Simulation summary

| Compound | Space group | Case | Method | Computed energy gap [eV] |
|---|---|---|---|---|
| Be3Zn3S4Te2 | #156 | +1.5% biaxial strain in the (0001) plane | PBEsol | 1.35 |